Calculated properties

Compound  Space group  System  Functional  Result
Mg$_{2}$Ta$_{2}$V$_{2}$O$_{9}$  P$\bar{3}$c1  ion: Cu, by: interstitial, directions: 1  HSE06 (on a learned potential's structures, which DFT didn't relax again where its forces were small, with any size correction from that potential's own relaxations, and in HSE06's lattice)  migration barrier for interstitial Cu along the easiest path, by HSE06 1.45 eV
Pd2Nb5Mo2N6  P3m1  -  r2SCAN+rVV10  density 9.09 g/cm³; energy above competing phases 48 meV/atom; cohesive energy 6.57 eV/atom; states at Fermi level 0.31 per eV per atom